When the gas-phase protolysis SiH(N(CH3)2)3 + HCOOH → SiH(N(CH3)2)2(OCHO) + HN(CH3)2 is calculated with transition-state theory with Eckart tunneling on ωB97M-V//ωB97X-D3(BJ) (remark: this method missed its lab check on rates; overstated, as the saddle lies below the reactants), the log10 of the high-pressure-limit rate constant (cm³ molecule⁻¹ s⁻¹) at 100 °C is -12.7, the log10 of the high-pressure-limit rate constant (cm³ molecule⁻¹ s⁻¹) at 200 °C is -13.3, the log10 of the high-pressure-limit rate constant (cm³ molecule⁻¹ s⁻¹) at 300 °C is -13.6 and the log10 of the high-pressure-limit rate constant (cm³ molecule⁻¹ s⁻¹) at 400 °C is -13.8. When the abstraction Ta(CH$_{3}$O)$_{5}$(g) + O(g) → Ta(CH$_{3}$O)$_{4}$(HCHO)(g) + OH(g) is calculated with transition-state theory with Eckart tunneling on PW6B95-D3(BJ)//ωB97X-D3(BJ) (remark: not checked against measurements; overstated, as the saddle lies below the reactants), the log10 of the high-pressure-limit rate constant (cm³ molecule⁻¹ s⁻¹) at 100 °C is -9.2, the log10 of the high-pressure-limit rate constant (cm³ molecule⁻¹ s⁻¹) at 200 °C is -9.2, the log10 of the high-pressure-limit rate constant (cm³ molecule⁻¹ s⁻¹) at 300 °C is -9.2 and the log10 of the high-pressure-limit rate constant (cm³ molecule⁻¹ s⁻¹) at 400 °C is -9.2. When the gas-phase formation of Ga(CH$_{3}$CH$_{2}$O)(C$_{2}$H$_{5}$)$_{2}$ and C$_{2}$H$_{6}$ from Ga(C$_{2}$H$_{5}$)$_{3}$ and CH$_{3}$CH$_{2}$OH by protonolysis is calculated with transition-state theory with Eckart tunneling on PW6B95-D3(BJ)//ωB97X-D3(BJ) (remark: the same calculation in ωB97M-V missed its lab check on rates), the log10 of the high-pressure-limit rate constant (cm³ molecule⁻¹ s⁻¹) at 100 °C is -19.3, the log10 of the high-pressure-limit rate constant (cm³ molecule⁻¹ s⁻¹) at 200 °C is -18.5, the log10 of the high-pressure-limit rate constant (cm³ molecule⁻¹ s⁻¹) at 300 °C is -17.9 and the log10 of the high-pressure-limit rate constant (cm³ molecule⁻¹ s⁻¹) at 400 °C is -17.5. We ran transition-state theory with Eckart tunneling on PBE0-D3(BJ)//ωB97X-D3(BJ) on the gas-phase abstraction Rh(MeCp)(chd) + NH2 → Rh(cyclo[CH2CHCHCHCHCH])(MeCp) + NH3 (chd: 1,3-cyclohexadiene) (remark: not checked against measurements; overstated, as the saddle lies below the reactants) and found that its log10 of the high-pressure-limit rate constant (cm³ molecule⁻¹ s⁻¹) at 100 °C is -12.9, its log10 of the high-pressure-limit rate constant (cm³ molecule⁻¹ s⁻¹) at 200 °C is -13.0, its log10 of the high-pressure-limit rate constant (cm³ molecule⁻¹ s⁻¹) at 300 °C is -13.0 and its log10 of the high-pressure-limit rate constant (cm³ molecule⁻¹ s⁻¹) at 400 °C is -12.9. We ran transition-state theory with Eckart tunneling on CCSD(T)//ωB97X-D3(BJ) on the bimolecular oxidative-addition reaction between Ru(CH$_{2}$CHCH$_{2}$)$_{2}$(g) and CH$_{4}$(g) producing RuH(CH$_{2}$CHCH$_{2}$)$_{2}$(CH$_{3}$)(g) (remark: the same calculation in ωB97M-V missed its lab check on rates; may be far slower at low pressure; its basis overbinds saddles with such heavy atoms, so the barrier is probably too low) and found that its log10 of the high-pressure-limit rate constant (cm³ molecule⁻¹ s⁻¹) at 100 °C is -15.5, its log10 of the high-pressure-limit rate constant (cm³ molecule⁻¹ s⁻¹) at 200 °C is -15.0, its log10 of the high-pressure-limit rate constant (cm³ molecule⁻¹ s⁻¹) at 300 °C is -14.6 and its log10 of the high-pressure-limit rate constant (cm³ molecule⁻¹ s⁻¹) at 400 °C is -14.4. We ran transition-state theory with Eckart tunneling on PW6B95-D3(BJ)//ωB97X-D3(BJ) on the abstraction IrH(PF$_{3}$)$_{4}$(g) + Cl(g) → Ir(PF$_{3}$)$_{4}$(g) + HCl(g) (remark: not checked against measurements; in ωB97M-V at 300 °C it's limited by collisions, so only an upper bound; overstated, as the saddle lies below the reactants; strong spin-orbit coupling is left out) and found that its log10 of the high-pressure-limit rate constant (cm³ molecule⁻¹ s⁻¹) at 100 °C is -9.4, its log10 of the high-pressure-limit rate constant (cm³ molecule⁻¹ s⁻¹) at 200 °C is -9.4, its log10 of the high-pressure-limit rate constant (cm³ molecule⁻¹ s⁻¹) at 300 °C is -9.3 and its log10 of the high-pressure-limit rate constant (cm³ molecule⁻¹ s⁻¹) at 400 °C is -9.3. When the gas-phase formation of SiF$_{3}$OCH(CH$_{3}$)$_{2}$ and HF from SiF$_{4}$ and CH$_{3}$CH(CH$_{3}$)OH by protonolysis is calculated with transition-state theory with Eckart tunneling on CCSD(T)//ωB97X-D3(BJ) (remark: the same calculation in ωB97M-V missed its lab check on rates), the log10 of the high-pressure-limit rate constant (cm³ molecule⁻¹ s⁻¹) at 100 °C is -26.1, the log10 of the high-pressure-limit rate constant (cm³ molecule⁻¹ s⁻¹) at 200 °C is -23.7, the log10 of the high-pressure-limit rate constant (cm³ molecule⁻¹ s⁻¹) at 300 °C is -22.1 and the log10 of the high-pressure-limit rate constant (cm³ molecule⁻¹ s⁻¹) at 400 °C is -21.0. When the gas-phase formation of Ti(NH$_{2}$)$_{3}$Br and HBr from Ti(NH$_{2}$)$_{2}$Br$_{2}$ and NH$_{3}$ by protonolysis is calculated with transition-state theory with Eckart tunneling on CCSD(T)//ωB97X-D3(BJ) (remark: the same calculation in ωB97M-V missed its lab check on rates; its basis overbinds saddles with such heavy atoms, so the barrier is probably too low), the log10 of the high-pressure-limit rate constant (cm³ molecule⁻¹ s⁻¹) at 100 °C is -21.9, the log10 of the high-pressure-limit rate constant (cm³ molecule⁻¹ s⁻¹) at 200 °C is -20.1, the log10 of the high-pressure-limit rate constant (cm³ molecule⁻¹ s⁻¹) at 300 °C is -18.9 and the log10 of the high-pressure-limit rate constant (cm³ molecule⁻¹ s⁻¹) at 400 °C is -18.0. We ran transition-state theory with Eckart tunneling on ωB97M-V//ωB97X-D3(BJ) on Pt(CH$_{3}$)$_{2}$(CO)$_{2}$ + NH$_{2}$ → Pt(CH$_{2}$)(CH$_{3}$)(CO)$_{2}$ + NH$_{3}$ (abstraction, gas phase) (remark: not checked against measurements) and found that its log10 of the high-pressure-limit rate constant (cm³ molecule⁻¹ s⁻¹) at 100 °C is -16.6, its log10 of the high-pressure-limit rate constant (cm³ molecule⁻¹ s⁻¹) at 200 °C is -16.0, its log10 of the high-pressure-limit rate constant (cm³ molecule⁻¹ s⁻¹) at 300 °C is -15.5 and its log10 of the high-pressure-limit rate constant (cm³ molecule⁻¹ s⁻¹) at 400 °C is -15.1. When gas-phase ligand exchange between MoHF$_{5}$ and SiH$_{4}$ to form MoH$_{2}$F$_{4}$ and SiH$_{3}$F is calculated with transition-state theory with Eckart tunneling on ωB97M-V//ωB97X-D3(BJ) (remark: not checked against measurements; a lower saddle may exist), the log10 of the high-pressure-limit rate constant (cm³ molecule⁻¹ s⁻¹) at 100 °C is -21.8, the log10 of the high-pressure-limit rate constant (cm³ molecule⁻¹ s⁻¹) at 200 °C is -20.0, the log10 of the high-pressure-limit rate constant (cm³ molecule⁻¹ s⁻¹) at 300 °C is -18.8 and the log10 of the high-pressure-limit rate constant (cm³ molecule⁻¹ s⁻¹) at 400 °C is -17.9. When the gas-phase oxidative addition Ru(PhEt) + HF → RuH(PhEt)F (PhEt: ethylbenzene) is calculated with transition-state theory with Eckart tunneling on PW6B95-D3(BJ)//ωB97X-D3(BJ) (ωB97X-V for some structures) (remark: the same calculation in ωB97M-V missed its lab check on rates; needs a change of spin, so may be far slower; may be far slower at low pressure; a path in another spin may be far faster), the log₁₀ k$_{∞}$ at 100 °C (triplet PES, k$_{∞}$ in cm³ molec⁻¹ s⁻¹) is -16.6, the log₁₀ k$_{∞}$ at 200 °C (triplet PES, k$_{∞}$ in cm³ molec⁻¹ s⁻¹) is -15.8, the log₁₀ k$_{∞}$ at 300 °C (triplet PES, k$_{∞}$ in cm³ molec⁻¹ s⁻¹) is -15.1 and the log₁₀ k$_{∞}$ at 400 °C (triplet PES, k$_{∞}$ in cm³ molec⁻¹ s⁻¹) is -14.7. When VCl$_{4}$ + SiH$_{2}$Cl$_{2}$ → V(SiHCl$_{2}$)Cl$_{3}$ + HCl (silylation, gas phase) is calculated with transition-state theory with Eckart tunneling on PBE0-D3(BJ)//ωB97X-D3(BJ) (remark: not checked against measurements; spin-contaminated), the log10 of the high-pressure-limit rate constant (cm³ molecule⁻¹ s⁻¹) at 100 °C is -33.8, the log10 of the high-pressure-limit rate constant (cm³ molecule⁻¹ s⁻¹) at 200 °C is -29.7, the log10 of the high-pressure-limit rate constant (cm³ molecule⁻¹ s⁻¹) at 300 °C is -26.9 and the log10 of the high-pressure-limit rate constant (cm³ molecule⁻¹ s⁻¹) at 400 °C is -24.9. We ran transition-state theory with Eckart tunneling on PW6B95-D3(BJ)//ωB97X-D3(BJ) on the gas-phase formation of TaBr$_{3}$Cl$_{2}$ and HBr from TaBr$_{4}$Cl and HCl by protonolysis (remark: the same calculation in ωB97M-V missed its lab check on rates) and found that its log10 of the high-pressure-limit rate constant (cm³ molecule⁻¹ s⁻¹) at 100 °C is -15.5, its log10 of the high-pressure-limit rate constant (cm³ molecule⁻¹ s⁻¹) at 200 °C is -15.0, its log10 of the high-pressure-limit rate constant (cm³ molecule⁻¹ s⁻¹) at 300 °C is -14.6 and its log10 of the high-pressure-limit rate constant (cm³ molecule⁻¹ s⁻¹) at 400 °C is -14.3. When the gas-phase silylation Cu(iPr-amd) + SiHCl3 → Cu(SiCl3) + HiPr-amd (HiPr-amd: N,N'-diisopropylacetamidine, iPr-amd: N,N'-diisopropylacetamidinate) is calculated with transition-state theory with Eckart tunneling on PBE0-D3(BJ)//ωB97X-D3(BJ) (remark: not checked against measurements; overstated, as the saddle lies below the reactants; the pair may be trapped as a complex), the log10 of the high-pressure-limit rate constant (cm³ molecule⁻¹ s⁻¹) at 100 °C is -9.6, the log10 of the high-pressure-limit rate constant (cm³ molecule⁻¹ s⁻¹) at 200 °C is -9.9, the log10 of the high-pressure-limit rate constant (cm³ molecule⁻¹ s⁻¹) at 300 °C is -10.7 and the log10 of the high-pressure-limit rate constant (cm³ molecule⁻¹ s⁻¹) at 400 °C is -11.4. We ran transition-state theory with Eckart tunneling on ωB97M-V//ωB97X-D3(BJ) on Mo(CH$_{2}$CHCH$_{2}$)$_{4}$ + Si$_{2}$H$_{6}$ → Mo(CH$_{2}$CHCH$_{2}$)$_{3}$(SiH$_{3}$) + SiH$_{3}$CH$_{2}$CHCH$_{2}$ (silylation, gas phase) (remark: not checked against measurements; part of the path wasn't followed, so the barrier may be higher) and found that its log10 of the high-pressure-limit rate constant (cm³ molecule⁻¹ s⁻¹) at 100 °C is -41.6, its log10 of the high-pressure-limit rate constant (cm³ molecule⁻¹ s⁻¹) at 200 °C is -35.9, its log10 of the high-pressure-limit rate constant (cm³ molecule⁻¹ s⁻¹) at 300 °C is -32.3 and its log10 of the high-pressure-limit rate constant (cm³ molecule⁻¹ s⁻¹) at 400 °C is -29.6. When the gas-phase protolysis SiH$_{2}$(N(CH$_{3}$)$_{2}$)(OH) + H$_{2}$O → SiH(N(CH$_{3}$)$_{2}$)(OH)$_{2}$ + H$_{2}$ is calculated with transition-state theory with Eckart tunneling on PW6B95-D3(BJ)//ωB97X-D3(BJ) (remark: the same calculation in ωB97M-V missed its lab check on rates), the log10 of the high-pressure-limit rate constant (cm³ molecule⁻¹ s⁻¹) at 100 °C is -30.5, the log10 of the high-pressure-limit rate constant (cm³ molecule⁻¹ s⁻¹) at 200 °C is -27.2, the log10 of the high-pressure-limit rate constant (cm³ molecule⁻¹ s⁻¹) at 300 °C is -24.9 and the log10 of the high-pressure-limit rate constant (cm³ molecule⁻¹ s⁻¹) at 400 °C is -23.3. When Sn(N(CH$_{3}$)$_{2}$)4(g) + CH$_{3}$OH(g) → Sn(N(CH$_{3}$)$_{2}$)3(CH$_{3}$O)(g) + HN(CH$_{3}$)$_{2}$(g) is calculated with transition-state theory with Eckart tunneling on ωB97M-V//ωB97X-D3(BJ) (remark: this method missed its lab check on rates; overstated, as the saddle lies below the reactants), the log10 of the high-pressure-limit rate constant (cm³ molecule⁻¹ s⁻¹) at 100 °C is -14.0, the log10 of the high-pressure-limit rate constant (cm³ molecule⁻¹ s⁻¹) at 200 °C is -14.0, the log10 of the high-pressure-limit rate constant (cm³ molecule⁻¹ s⁻¹) at 300 °C is -14.0 and the log10 of the high-pressure-limit rate constant (cm³ molecule⁻¹ s⁻¹) at 400 °C is -13.9. When the bimolecular oxidative-addition reaction between Pt(CH$_{2}$CHCH$_{2}$)$_{2}$(g) and SiHCl$_{3}$(g) producing PtH(CH$_{2}$CHCH$_{2}$)$_{2}$(SiCl$_{3}$)(g) is calculated with transition-state theory with Eckart tunneling on PW6B95-D3(BJ)//ωB97X-D3(BJ) (remark: the same calculation in ωB97M-V missed its lab check on rates; may be far slower at low pressure), the log10 of the high-pressure-limit rate constant (cm³ molecule⁻¹ s⁻¹) at 100 °C is -19.9, the log10 of the high-pressure-limit rate constant (cm³ molecule⁻¹ s⁻¹) at 200 °C is -18.9, the log10 of the high-pressure-limit rate constant (cm³ molecule⁻¹ s⁻¹) at 300 °C is -18.2 and the log10 of the high-pressure-limit rate constant (cm³ molecule⁻¹ s⁻¹) at 400 °C is -17.8. When SiH(CH$_{3}$)$_{3}$ + GeH$_{2}$ → CH$_{3}$Si(CH$_{3}$)$_{2}$GeH$_{3}$ (insertion, gas phase) is calculated with transition-state theory with Eckart tunneling on PW6B95-D3(BJ)//ωB97X-D3(BJ) (remark: the same calculation in ωB97M-V missed its lab check on rates; a lower saddle may exist; overstated, as the saddle lies below the reactants; may be far slower at low pressure), the log10 of the high-pressure-limit rate constant (cm³ molecule⁻¹ s⁻¹) at 100 °C is -9.6, the log10 of the high-pressure-limit rate constant (cm³ molecule⁻¹ s⁻¹) at 200 °C is -10.0, the log10 of the high-pressure-limit rate constant (cm³ molecule⁻¹ s⁻¹) at 300 °C is -10.5 and the log10 of the high-pressure-limit rate constant (cm³ molecule⁻¹ s⁻¹) at 400 °C is -10.8. We ran transition-state theory with Eckart tunneling on r²SCAN-D4//ωB97X-D3(BJ) on the gas-phase formation of SiH$_{2}$(OCH$_{3}$)$_{2}$ and HI from SiH$_{2}$IOCH$_{3}$ and CH$_{3}$OH by protonolysis (remark: the same calculation in ωB97M-V missed its lab check on rates) and found that its log10 of the high-pressure-limit rate constant (cm³ molecule⁻¹ s⁻¹) at 100 °C is -20.1, its log10 of the high-pressure-limit rate constant (cm³ molecule⁻¹ s⁻¹) at 200 °C is -19.0, its log10 of the high-pressure-limit rate constant (cm³ molecule⁻¹ s⁻¹) at 300 °C is -18.3 and its log10 of the high-pressure-limit rate constant (cm³ molecule⁻¹ s⁻¹) at 400 °C is -17.7. We ran transition-state theory with Eckart tunneling on PBE0-D3(BJ)//ωB97X-D3(BJ) on RuCl4 + SiH2Cl2 → RuHCl3 + SiHCl3 (gas-phase ligand exchange) (remark: not checked against measurements; a ground state's spin is unsure) and found that its log10 of the high-pressure-limit rate constant (cm³ molecule⁻¹ s⁻¹) at 100 °C is -22.6, its log10 of the high-pressure-limit rate constant (cm³ molecule⁻¹ s⁻¹) at 200 °C is -21.0, its log10 of the high-pressure-limit rate constant (cm³ molecule⁻¹ s⁻¹) at 300 °C is -20.0 and its log10 of the high-pressure-limit rate constant (cm³ molecule⁻¹ s⁻¹) at 400 °C is -19.2. We ran transition-state theory with Eckart tunneling on ωB97M-V//ωB97X-D3(BJ) on the gas-phase protolysis SiH2ClF + HF → SiH2F2 + HCl (remark: this method missed its lab check on rates) and found that its log10 of the high-pressure-limit rate constant (cm³ molecule⁻¹ s⁻¹) at 100 °C is -25.8, its log10 of the high-pressure-limit rate constant (cm³ molecule⁻¹ s⁻¹) at 200 °C is -23.1, its log10 of the high-pressure-limit rate constant (cm³ molecule⁻¹ s⁻¹) at 300 °C is -21.3 and its log10 of the high-pressure-limit rate constant (cm³ molecule⁻¹ s⁻¹) at 400 °C is -20.0. When the gas-phase ligand exchange Ti(N(CH3)2)3Cp + AlCl3 → Ti(N(CH3)2)3Cl + AlCpCl2 is calculated with transition-state theory with Eckart tunneling on ωB97M-V//ωB97X-D3(BJ) (remark: not checked against measurements; a lower saddle may exist; a far lower saddle may exist; the pair may be trapped as a complex; another path may be far faster), the log10 of the high-pressure-limit rate constant (cm³ molecule⁻¹ s⁻¹) at 100 °C is -16.8, the log10 of the high-pressure-limit rate constant (cm³ molecule⁻¹ s⁻¹) at 200 °C is -16.6, the log10 of the high-pressure-limit rate constant (cm³ molecule⁻¹ s⁻¹) at 300 °C is -16.5 and the log10 of the high-pressure-limit rate constant (cm³ molecule⁻¹ s⁻¹) at 400 °C is -16.4. When VOCl$_{3}$ + SiHCl$_{3}$ → VO(SiCl$_{3}$)Cl$_{2}$ + HCl (silylation, gas phase) is calculated with transition-state theory with Eckart tunneling on ωB97M-V//ωB97X-D3(BJ) (remark: not checked against measurements), the log10 of the high-pressure-limit rate constant (cm³ molecule⁻¹ s⁻¹) at 100 °C is -38.8, the log10 of the high-pressure-limit rate constant (cm³ molecule⁻¹ s⁻¹) at 200 °C is -33.7, the log10 of the high-pressure-limit rate constant (cm³ molecule⁻¹ s⁻¹) at 300 °C is -30.3 and the log10 of the high-pressure-limit rate constant (cm³ molecule⁻¹ s⁻¹) at 400 °C is -27.9.